Calculated properties

1. YCoGa5 [P4/mmm, no. 123], neutral Ga-on-Y antisite defect (GaY), 28-site supercell: LDA density of states within about 0.4 eV of the Fermi level 0.401 states/eV per atom
2. C15 ZrMn2, neutral vacant Mn site (VMn), 24-site supercell: PBEsol density of states within about 0.4 eV of the Fermi level 1.321 states/eV per atom, spin polarisation near the Fermi level 12.46 %, net spin moment of the cell 6.484 μB, largest spin moment on one atom 0.749 μB
3. HfZr3N4 [Pm-3m], C substituting for N (next to 6 Zr), 1 in 16: PBEsol density of states within about 0.4 eV of the Fermi level 0.305 states/eV per atom
4. face-centered cubic Cu, substitutional Co (CoCu), site fraction 1/27: PBE density of states within about 0.4 eV of the Fermi level 0.401 states/eV per atom, spin polarisation near the Fermi level -24.96 %, net spin moment of the cell 0.705 μB, largest spin moment on one atom 0.972 μB
5. SiC [Pm], N substituting for C (site 2 of 6), 1 in 12: PBE density of states within about 0.4 eV of the Fermi level 0.037 states/eV per atom
6. NiTi [P21/m], under -1.5% of biaxial strain in the (010) plane: LDA density of states within about 0.4 eV of the Fermi level 0.937 states/eV per atom
7. L10 PdPt [P4/mmm]: PBEsol (remark: doubtful) density of states within about 0.4 eV of the Fermi level 1.524 states/eV per atom
8. Ti3WC2 [Ima2, no. 46]: r2SCAN density of states within about 0.4 eV of the Fermi level 0.619 states/eV per atom
9. cuprostibite (Cu2Sb), substitutional Sn impurity at the Sb site (SnSb), dopant: Sn, 25%: PBEsol density of states within about 0.4 eV of the Fermi level 0.298 states/eV per atom
10. Ir4SiGe3 [R3, no. 146], neutral Si-on-Ge antisite defect (SiGe), 32-site supercell: PBEsol density of states within about 0.4 eV of the Fermi level 0.202 states/eV per atom
11. MnFe2Pt [Pmm2, no. 25], substitutional Pb impurity at the Pt site (PbPt) (8-fold site), dopant: Pb, 25%: PBE density of states within about 0.4 eV of the Fermi level 1.031 states/eV per atom, spin polarisation near the Fermi level -36.97 %, net spin moment of the cell 35.58 μB, largest spin moment on one atom 3.252 μB
12. ZrWN2 [P-6m2], neutral Zr vacancy, 32-atom cell: r2SCAN density of states within about 0.4 eV of the Fermi level 0.394 states/eV per atom
13. Se [Pm-3m]: PBEsol density of states within about 0.4 eV of the Fermi level 0.503 states/eV per atom
14. TaNbN2 [P-6m2, no. 187]: AM05 density of states within about 0.4 eV of the Fermi level 0.191 states/eV per atom
15. La3Al11 [C2/m, no. 12]: PBE density of states within about 0.4 eV of the Fermi level 0.333 states/eV per atom
16. TiC [R-3m], neutral C vacancy, under +3% of biaxial strain in the (111) plane, 32-atom cell: r2SCAN density of states within about 0.4 eV of the Fermi level 0.216 states/eV per atom